Simulation summary

crystal  symmetry  functional  P_s [μC cm⁻²]
BaFe12O19  P63mc, hexagonal  r²SCAN, at 0 K, by one route  2.6
ZnFe2S4  Pmn21, orthorhombic  r²SCAN, at 0 K, by one route  68.3